Calculated properties

Crystal  Space group  Theory  Result
orthorhombic barium chromium selenide BaCr2Se4  Pmmn  r2SCAN+rVV10  mean Bader charge (Ba) 1.46 e; mean Bader charge (Cr) 1.28 e; mean Bader charge (Se) -1.00 e
monoclinic Sr-In-Ga compound SrInGa  C2/m  r²SCAN  mean Bader charge (Sr) 1.31 e; mean Bader charge (In) -0.59 e; mean Bader charge (Ga) -0.72 e
monoclinic cesium rubidium molybdenum fluoride CsRb2MoF6  P21/c  r2SCAN+U  mean Bader charge (Cs) 0.92 e; mean Bader charge (Rb) 0.91 e; mean Bader charge (Mo) 2.15 e; mean Bader charge (F) -0.82 e
monoclinic (NH4)2CrO4  C2/m  r2SCAN+rVV10  mean Bader charge (N) -1.20 e; mean Bader charge (H) 0.51 e; mean Bader charge (Cr) 2.18 e; mean Bader charge (O) -0.96 e
tetragonal MgPd7Sb2As2  I4/mmm  r²SCAN  mean Bader charge (Mg) 1.62 e; mean Bader charge (Pd) -0.40 e; mean Bader charge (Sb) 0.41 e; mean Bader charge (As) 0.16 e
triclinic C20H36N4O4P2S4  P-1  r2SCAN+rVV10  mean Bader charge (C) 0.19 e; mean Bader charge (H) 0.08 e; mean Bader charge (P) 3.33 e; mean Bader charge (O) -1.36 e; mean Bader charge (N) -1.46 e; mean Bader charge (S) -0.53 e
orthorhombic Sc4PS2  Cmcm  r²SCAN  mean Bader charge (Sc) 1.42 e; mean Bader charge (P) -2.12 e; mean Bader charge (S) -1.77 e
tetragonal Rh-Au-Zn compound Rh4AuZn5  P4/mmm  r²SCAN  mean Bader charge (Rh) -0.48 e; mean Bader charge (Au) -0.53 e; mean Bader charge (Zn) 0.49 e